Simulation summary

Y<sub>2</sub>VO<sub>8</sub>As (I-4m2), temp. 600 K | r2SCAN | frequency below which heat is carried (50%): 76 cm-1 | frequency below which heat is carried (90%): 199 cm-1